DFT results

TaZnAl2 (P4/mmm) by BLYP → N(E) within ~0.2 eV of EF 0.485 states/eV per atom, Fermi-surface average of vF 5.740 10⁵ m/s, G_VRH 56.77 GPa, E_VRH 145.6 GPa, ΔE relative to I4/mmm 39.22 meV/atom, Poisson's ratio (Voigt–Reuss–Hill average) 0.282
AlGaP2Te4Se4 (P1), +0.5% uniaxial strain along [100] by DFT-r2SCAN (remark: doubtful) → mh* (harmonic average over directions) 0.552 m_0
InHgGaF6 (P312) by PET-MAD-S 1.6 (machine-learned potential) → single-crystal elastic constant C44 8.27 GPa, Poisson's ratio (Voigt–Reuss–Hill average) 0.443, longitudinal wave speed cL in a polycrystal 2.764 km s⁻¹, aggregate shear-wave velocity VS 0.882 km s⁻¹, Debye temperature (elastic) 115.9 K
MgTaVO6 (Cm) by DFT-HSE06 → theoretical direct band gap 4.035 eV
PbCdF4 (P4/mmm) by SevenNet-0 (machine-learned potential) → minimum optical phonon frequency ω_min at the Γ point (imaginary modes negative) 74.23 1/cm
Ca2Co3As4 (P4mm) by mBEEF → heat of formation -0.7 eV/atom
BaAl (P-1) by DFT-r2SCAN → theoretical energy gap 0.0 eV
MgZn5O6 (C222) by DFT-PBEsol (remark: doubtful: the pseudopotential, basis or grid may have caused an error) → conduction-band effective mass 0.18 m_0
Fr3RbBrCl3 (Amm2) by DFT-PBEsol → incompressibility 14 GPa
MgCd4S4Se (Imm2) by PET-MAD-S 1.6 (machine-learned potential) (remark: without LO-TO splitting) → maximum zone-center phonon frequency (no LO-TO splitting) 352 1/cm
Hf2Zr2Se7Te (Pm), +0.75% uniaxial strain along [100] by HSE06+D3 → theoretical direct band gap 0.493 eV, strain energy Es 0.458 meV/atom, σ_uniaxial (tensile > 0) 0.781 GPa
BeZn3Se4 (P-43m), +1.5% uniaxial strain along [001] by DFT-HSE06 → theoretical direct band gap 2.872 eV, mh* (harmonic average over directions) 0.366 m_0, strain energy Es 0.934 meV/atom, σ_uniaxial (tensile > 0) 0.942 GPa
SbTeSe4 (C2/c) by r2SCAN+D3(BJ) → N(E) within ~0.4 eV of EF 0.352 states/eV per atom
PdO2F2 (P-1), at 0.5 GPa by HSE06+D3 → atomic volume 13 Å³/atom
Hf2PdSb3 (P-4m2) by DFT-r2SCAN → N(E) within ~0.2 eV of EF 0.461 states/eV per atom, G_VRH 40.12 GPa, E_VRH 107.4 GPa, single-crystal elastic constant C11 151.9 GPa, single-crystal elastic constant C12 105.2 GPa, single-crystal elastic constant C13 76.59 GPa
Zr3W2 (I4/mmm), -0.8% uniaxial strain along [001] by HSE03 → N(E) within ~0.2 eV of EF 1.080 states/eV per atom, strain energy Es 0.512 meV/atom, σ_uniaxial (tensile > 0) -0.701 GPa
Mg2CuGaSe4 (I-4) by MACE-MPA-0+D3(BJ) (machine-learned potential) → atomic volume 24 Å³/atom
Cd3SbCl3 (Pm) by DFT-PBEsol → atomic volume 34 Å³/atom
CuCoSnSe4 (Imma) by AM05 → N(E) within ~0.4 eV of EF 0.412 states/eV per atom
K2TeBrCl5 (I4mm), -2.4% uniaxial strain along [100] by DFT-r2SCAN → strain energy Es 1.207 meV/atom, σ_uniaxial (tensile > 0) -0.565 GPa
NbVN (P4/nmm) by DFT-r2SCAN → heat of formation -1.0 eV/atom
Zr2MnIr2RhAl2 (P-4m2) by MACE-MPA-0 (machine-learned potential) → atomic volume 16 Å³/atom
TiMn2Te6 (C2/m), +1.5% shear strain between [010] and [001] by DFT-HSE06 → net magnetic moment μ 0.7 μB per atom
Cs3ClBr2 (P-3m1) by DFT (LDA) (remark: doubtful) → mh* (harmonic average over directions) 1.783 m_0